Calculated properties

When H at the Σ3 [1$\bar{1}$0] symmetric tilt grain boundary with (111) boundary plane in bcc Mo (interstitial occupancy, solute areal density of 1.45×10¹⁴ cm⁻²) is calculated with r²SCAN + Landauer transport (remark: this method missed its lab check on pure metals' clean boundaries; may not be converged), the additional specific resistance due to the solute is 0.056 fΩ m², the RA is 0.840 fΩ m², the average electron reflection coefficient is 50.4 % and the Landauer conductance divided by cross-sectional area is 0.6001 ×10¹⁵ S/m².